Simulation summary

compound & space group & system & theory & remark & result & experimental value \\
\hline
NdIr2 & Fd-3m & - & LDA+U & - & magnetic moment per atom 1.10 μB/atom & saturation moment per atom 0.533 μB (MgCu2 type, 0 K) \\
ZrCoPtZn & F-43m & on the lattice of ZrCoNiZn & PBEsol & - & DOS within ~0.2 eV of EF 0.542 states/eV per atom; mean Fermi speed 3.705 10⁵ m/s; spin polarization P close to the Fermi level 9.03 %; highest spin magnetic moment among all atomic sites 0.720 Bohr magnetons & - \\
VTaTi2Ge2 & P-4m2, no. 115 & fixed Ti2ZrVGe2 cell & HSE06 & without LO-TO splitting & highest-frequency Γ mode without LO–TO splitting 298 cm-1 & - \\
Mo3S2SeTe3 & Cm, no. 8 & - & r2SCAN+rVV10 & - & calculated bandgap 0.78 eV & - \\